Calculations on UNiBi2 (P4/nmm) with BEEF-vdW (remark: not the ground state) yield a net magnetization of 0.55 μB/atom.

With r²SCAN, we obtain for TiSnN2H2 (P4mm) an average DOS within approximately ±0.2 eV of the Fermi level of 0.222 states/eV per atom.

With PBEsol+SOC, we obtain for Co3Ti2Si (P-3m1) a net magnetization of 0.43 μB/atom.

With GGA-PBEsol, we obtain for Lu3Sc3P2As3Sb (Cm) a crystal density of 7.000 g/cc, a mean nearest-neighbor separation of 2.694 Å, a unit-cell edge length a of 17.00 Å, a b lattice parameter of 3.897 Å, a c-axis length of 7.852 Å and a conventional-cell β of 103.0 °.

With PBEsol+D3, we obtain for C4H6N4O3Se2 (P-1) ((100) biaxial strain, ε_∥ = -2.4%, ε_⊥ = 0) a theoretical minimum vertical band gap of 3.130 eV.

With PET-OMat-S (machine-learned potential), we obtain for LaScPtFeZn4 (Amm2) a softest optical mode frequency at q = 0 (negative if unstable) of 63.97 cm-1.

With SevenNet-0 (machine-learned potential), we obtain for Ti2Zr2O (P4/mmm) a C44 of 46.51 GPa, a Poisson's ratio (Voigt–Reuss–Hill average) of 0.346, a longitudinal sound speed in the polycrystalline material of 6.192 km s⁻¹, a shear sound speed (polycrystalline) of 3.002 km s⁻¹ and a θ_D^el of 392.6 K.

Calculations on Fe4Co5 (I4/mmm) with GGA-PBEsol yield a shear sound speed (polycrystalline) of 3.436 km s⁻¹ and a θ_D^el of 515.2 K.

Calculations on Ti2Au2AlGa (P-4m2) with PET-OMat-S (machine-learned potential) yield a mean atomic volume of 18.9 A^3/atom.

With GW (G0W0 from r²SCAN), we obtain for tin disulfide (P-6m2) (remark: doubtful) a k (589 nm) of 0.148.

Calculations on C2H6N4Se2 (P21/c) (+1.5% isotropic strain within the (001) plane) with HSE06+D3(BJ) yield a conduction-band effective mass of 2.57 mₑ.

With r²SCAN, we obtain for ordered Cu4Sn0.5Ge0.5 (P422) (under uniaxial strain of +1% in the [110] direction) a unit-cell edge length a of 4.903 Å, a c-axis length of 5.869 Å, a crystal density of 8.238 g/cc, a mean nearest-neighbor separation of 2.429 Å, a minimum first-shell distance around Cu of 2.386 Å and a maximum first-shell bond length around copper of 2.760 Å.

Calculations on BaScAlO4 (Imma) with SevenNet-0 (machine-learned potential) yield an E_form of -2.89 eV per atom.

Calculations on BeZn4S5 (R3m) with PET-OMat-S (machine-learned potential) yield an E_form of -0.84 eV per atom.

With r²SCAN+rVV10, we obtain for NbMnNi2 (I4/mmm) a theoretical band gap of 0.00 eV.

With HSE, we obtain for TaV2Mo3 (I4/mmm) (in the unit cell of TaNb2Mo3) a theoretical band gap of 0.00 eV.